Simulation summary

Formula	Method	Remark	Result
SiH* + * → H* + Si* on Ni(111), with * a surface site	harmonic transition-state theory on r2SCAN+rVV10//rev-vdW-DF2	the same calculation in rev-vdW-DF2 missed its lab check on barriers; the saddle is mainly another motion than the bond's breaking	base-10 logarithm of the forward reaction rate constant in s⁻¹ at 200 °C 7.1; base-10 logarithm of the forward reaction rate constant in s⁻¹ at 300 °C 8.2; base-10 logarithm of the forward reaction rate constant in s⁻¹ at 400 °C 9.0; log10 of the reverse rate constant in s⁻¹ at 300 °C, per site at unit coverages 7.0
(CH3)3CNH2 surface species on tetragonal MoSi2(110) with Mo and Si in the outermost layer	rev-vdW-DF2	-	ΔZPE_ads 0.06 eV; net Bader charge of the adsorbate 0.04 e; change in work function due to adsorption of one adsorbate per 1.25 nm² -0.79 eV; maximum harmonic vibrational wavenumber of the adsorbate 3370 1/cm